compound, symmetry, system, theory, remark, result
ZnPtAs (zinc platinum arsenide), F4̄3m, on the lattice of MgPtAs, N12, without LO-TO splitting, ω_max(Γ) 146 cm⁻¹
Ag2HgGeS3Te, Cm, -, evGW0@r2SCAN, doubtful, theoretical smallest valence-to-conduction band gap at the same k-point 0.772 eV
ordered Hg₀.₂₅Zn₀.₇₅S₀.₅Te₀.₅, R3m, -, DFT-r2SCAN, without LO-TO splitting, ω_max(Γ) 326 cm⁻¹
Na₂PtI₆ (sodium platinum iodide), R3̄, +1.5% uniaxial strain along [11-20], HSE06+D3(BJ), -, volume 33 A^3/atom